First-principles data

crystal & space group & case & method & ionization potential [eV] \\
\hline
Ba$_{2}$InO$_{3}$F & No. 129 & (100) surface, film thickness 10.4 Å & DFT (PBEsol) & 4.2 \\
ordered Zr$_{0.5}$Ti$_{0.5}$Se$_{2}$ & No. 12 & nanosheet, 1-layer slab & mBEEF & 5.9 \\
hexagonal LaH$_{3}$O$_{3}$ & - & (0001) surface, film thickness 9.5 Å & BLYP & 5.2 \\
chalcopyrite copper gallium selenide & - & (110) surface, film thickness 5.9 Å & DFT (r2SCAN) & 5.5 \\